Calculated properties

La6GeSe5 (C2/m) | PBEsol (remark: without LO-TO splitting) | highest optical phonon frequency at Γ 181 cm-1
Bi1 La1 O2 Te1 (I4mm) | MACE-MPA-0 (machine-learned potential) (remark: without LO-TO splitting) | highest optical phonon frequency at Γ 377 cm-1